Simulation summary

With B3LYP-D4/C-PCM with 12 explicit outer waters, we obtain for the aqueous [RhCl(OH)(H₂O)₄]⁺ ion (singlet octahedral complex) a mean bond length from Rh to Cl of 2.350 Å, a mean bond length from Rh to hydroxide of 2.011 Å, a mean bond length from Rh to water of 2.076 Å, a number of hydrogen bonds donated to the outer waters of 8 and a number of hydrogen bonds accepted from the outer waters of 5.